DFT results

PET-OMat-S (machine-learned potential) predicts that Ni3CuScLa in P3m1 has a bulk elastic modulus of 90 GPa.
rVV10 predicts that AcFBrI in R3m has a bulk elastic modulus of 28 GPa.
r2SCAN+D3(BJ) gives Na2TeI6 in R-3 a bulk elastic modulus of 12 GPa.
rigid-ion Morse (force field) gives Mg8Si3GeO16 in Pm a bulk elastic modulus of 120 GPa.
PET-MAD-S 1.6 (machine-learned potential) gives Ti3Nb3GeSi2 in P-62m a bulk elastic modulus of 163 GPa.
SevenNet-0+D3(BJ) (machine-learned potential) predicts that TiZrSrBaO6 in F-43m has a bulk elastic modulus of 165 GPa.
DFT-r2SCAN predicts that ZnPdTi4 in P4/mmm has a bulk elastic modulus of 135 GPa.
PET-OMat-S (machine-learned potential) gives Cu4Pd5 in I4/mmm a bulk elastic modulus of 156 GPa.